DFT results

DFT-r2SCAN predicts that a (110)-oriented surface of C2 Cu1 Rb1 (space group No. 123) (12.6 Å thick) has a surface formation energy of 0.2 J m⁻².
DFT-r2SCAN predicts that a (100)-oriented surface of Bi1 Pd4 Pt4 (space group No. 139) (16.9 Å thick) has a surface formation energy of 1.7 J m⁻².
PET-OMat-S+D3(BJ) (machine-learned potential) gives a (100)-oriented surface of Cd4 Mg1 S5 (space group No. 119) (8.2 Å thick) a surface formation energy of 0.6 J m⁻².
DFT-PBEsol gives the (010) surface of ScTeSe (space group Cmcm) (7.2 Å film) a surface formation energy of 0.7 J m⁻².
r2SCAN+SOC predicts that a (110)-oriented surface of Mo3 Nb2 (space group No. 123) (9.0 Å thick) (remark: doubtful: it includes the strain energy of another functional's geometry) has a surface formation energy of 2.8 J m⁻².
DFT-PBEsol predicts that a (001)-oriented surface of Nb1 Rh5 Zr6 (space group No. 71) (13.7 Å thick) has a surface formation energy of 1.7 J m⁻².
DFT-r2SCAN gives the (110) surface of Mg2ZrTi (space group P4mm) (4.2 Å film) a surface formation energy of 1.3 J m⁻².
PET-OMAD-S (machine-learned potential) predicts that a (11-20)-oriented surface of 3R-calcium digermanide (5.9 Å thick) has a surface formation energy of 0.9 J m⁻².
PET-OMat-S (machine-learned potential) predicts that a (100)-oriented surface of Cu1 Ni2 Ti1 (space group No. 59) (8.3 Å thick) has a surface formation energy of 1.9 J m⁻².
DFT-PBEsol predicts that the (010) surface of ZnBi2O4 (space group C2/m) (5.1 Å film) has a surface formation energy of 0.7 J m⁻².
DFT-PBEsol predicts that a (100)-oriented surface of Bi1 La1 Ni2 Sb1 (space group No. 129) (4.5 Å thick) has a surface formation energy of 0.8 J m⁻².
DFT-r2SCAN predicts that the (010) surface of PbBrI (space group Pnma) (11.2 Å film) has a surface formation energy of 0.2 J m⁻².
DFT-HSE06 gives a (100)-oriented surface of Ag2 Ca1 Mg5 (space group No. 71) (5.4 Å thick) (remark: doubtful: it includes the strain energy of another functional's geometry) a surface formation energy of 0.7 J m⁻².
DFT-HSE06 predicts that a (100)-oriented surface of Pt7 Rh3 (space group No. 12) (6.9 Å thick) (remark: doubtful: it includes the strain energy of another functional's geometry) has a surface formation energy of 2.0 J m⁻².
DFT-PBEsol gives the (100) surface of NiCu2Al (space group I4/mmm) (3.5 Å film) a surface formation energy of 2.0 J m⁻².
PET-OMat-S (machine-learned potential) gives a (110)-oriented surface of Cu1 Hf3 (space group No. 123) (6.6 Å thick) a surface formation energy of 1.7 J m⁻².
DFT-r2SCAN predicts that a (001)-oriented surface of Mo6 Ta1 W5 (space group No. 71) (20.1 Å thick) has a surface formation energy of 3.3 J m⁻².
DFT-PBEsol gives the (010) surface of RuB (space group Immm) (12.3 Å film) a surface formation energy of 3.4 J m⁻².
DFT-HSE06 gives a (110)-oriented surface of Co4 Ga3 Zn1 (space group No. 123) (8.0 Å thick) (remark: doubtful: it includes the strain energy of another functional's geometry) a surface formation energy of 0.4 J m⁻².
BEEF-vdW predicts that a (100)-oriented surface of S2 Sb5 Se5 (space group No. 12) (19.7 Å thick) (remark: doubtful: it includes the strain energy of another functional's geometry) has a surface formation energy of 0.3 J m⁻².
DFT (LDA) predicts that a (110)-oriented surface of Al2 Ga2 In1 N5 (space group No. 107) (8.6 Å thick) (remark: doubtful: it includes the strain energy of another functional's geometry) has a surface formation energy of 0.9 J m⁻².
r2SCAN+rVV10 gives the (010) surface of CoPS (space group Pmn21) (13.1 Å film) a surface formation energy of 1.9 J m⁻².
MACE-MPA-0 (machine-learned potential) gives a (110)-oriented surface of Ge1 Si3 V1 W1 (space group No. 99) (4.5 Å thick) a surface formation energy of 1.6 J m⁻².
DFT-HSE06 gives a (110)-oriented surface of Bi1 Ca1 Cl1 O2 (space group No. 11) (10.2 Å thick) a surface formation energy of 0.4 J m⁻².